First-principles data

Within r2SCAN+U+rVV10, MnCl3 (manganic chloride) (space group R-3) is found to have a ρ_calc of 3.11 g/cm3, an energy above the convex hull of competing phases of 70 meV/atom and an electronic density of states at the Fermi level N(EF) of 0.08 per eV per atom.

U6Si5 (space group C2/m) was studied in r2SCAN, where its ρ_calc equals 12.81 g/cm3, its cohesive energy per atom equals 5.43 eV atom⁻¹ and its electronic density of states at the Fermi level N(EF) equals 0.964 per eV per atom.

CsAg2F7 (space group Pbcn) was studied in r2SCAN, where its ρ_calc equals 4.23 g/cm3, its energy above the convex hull of competing phases equals 41 meV/atom and its cohesive energy per atom equals 2.85 eV atom⁻¹.

KSi2BS6 (space group C2) was studied in r2SCAN, where its ρ_calc equals 2.10 g/cm3, its energy above the convex hull of competing phases equals 113 meV/atom and its cohesive energy per atom equals 4.16 eV atom⁻¹.

Gd2U14O31 (space group Fmm2) was studied in r2SCAN+U, where its ρ_calc equals 10.45 g/cm3.

Within PBE, Mn2Al (space group P6/mmm) is found to have a ρ_calc of 5.84 g/cm3, an energy above the convex hull of competing phases of 103 meV/atom, a cohesive energy per atom of 3.87 eV atom⁻¹ and an electronic density of states at the Fermi level N(EF) of 0.53 per eV per atom.

Measurements on Cr2S3 (phase not stated) find a cohesive energy of 4.05 eV per atom (heats of formation). Measurements on Cr2S3 (rhombohedral, R-3) find a density of 3.77 g/cm³. Cr2S3 (chromic sulfide) (space group Pnma) was studied in r2SCAN+rVV10, where its ρ_calc equals 3.75 g/cm3 and its cohesive energy per atom equals 4.35 eV atom⁻¹.

Rb2PdBr4 (space group C2/m) was studied in r2SCAN, where its ρ_calc equals 3.85 g/cm3, its energy above the convex hull of competing phases equals 32 meV/atom and its cohesive energy per atom equals 2.89 eV atom⁻¹.

ordered Bi2Te1.25S1.75 (space group Pm) was studied in PBE, where its ρ_calc equals 6.65 g/cm3, its energy above the convex hull of competing phases equals 53 meV/atom and its cohesive energy per atom equals 2.95 eV atom⁻¹.

Within r2SCAN, Tl3CrWCl9 (space group R3m) is found to have a ρ_calc of 5.18 g/cm3 and a cohesive energy per atom of 3.33 eV atom⁻¹.

Within r2SCAN, PbMgSc2O5 (space group Cmcm) is found to have a ρ_calc of 6.05 g/cm3, an energy above the convex hull of competing phases of 111 meV/atom and a cohesive energy per atom of 5.95 eV atom⁻¹.

Within r2SCAN+rVV10, CsNiI3 (space group Pm-3m) is found to have a ρ_calc of 5.51 g/cm3, an energy above the convex hull of competing phases of 73 meV/atom and a cohesive energy per atom of 2.86 eV atom⁻¹.

LaYGe3 (space group Cmcm) was studied in r2SCAN, where its ρ_calc equals 6.30 g/cm3, its energy above the convex hull of competing phases equals 41 meV/atom, its cohesive energy per atom equals 4.76 eV atom⁻¹ and its electronic density of states at the Fermi level N(EF) equals 0.54 per eV per atom.

Within r2SCAN, NaCuAlF6 (space group P4mm) is found to have a ρ_calc of 3.40 g/cm3 and a cohesive energy per atom of 4.50 eV atom⁻¹.

AlCrCl6 (space group R3) was studied in r2SCAN+U+rVV10, where its ρ_calc equals 2.74 g/cm3 and its energy above the convex hull of competing phases equals -3 meV/atom.

Within r2SCAN+rVV10, RbKIF2 (space group I4/mmm) is found to have a ρ_calc of 3.87 g/cm3 and a cohesive energy per atom of 3.32 eV atom⁻¹.